polar o-Hf₀.₅Zr₀.₅O₂ with 6.25% of the cations replaced by Sc and 1.56% of the O sites left vacant as compensation, (111) film at +2% biaxial strain, one quasi-random Hf15Zr15Sc2O63 cell
functional: r²SCAN+rVV10
average Born effective charge of Sc: 3.92 e
average Born effective charge of Hf: 5.21 e
average Born effective charge of Zr: 5.30 e
average Born effective charge of O: -2.63 e